Computed values

A 2D sheet of tungsten(IV) selenide (using the WS₂ cell parameters) was studied in LDA, where its calculated band gap equals 1.43 eV.